Q: What does PBEsol give for the (001) surface of BeTl2GeTe4 in I-42m (9.8 Å film)?
A: The ionisation energy is 4.70 eV.

Q: What does SevenNet-0 (machine-learned potential) give for La3BiIn4O12 in Pm?
A: The polycrystalline shear modulus in the Voigt-Reuss-Hill approximation is 46.56 GPa, the Hill-averaged Young's modulus is 125.2 GPa, the maximum zone-centre phonon frequency ω_max of the modelled cell is 545.7 1/cm, the ΔE_mix vs. Pnma LaInO3 and Pnma BiInO3 is 6.932 meV per atom, the Poisson's ratio from the Hill-averaged bulk and shear moduli is 0.344 and the longitudinal sound speed in the polycrystalline material is 5.166 km s⁻¹.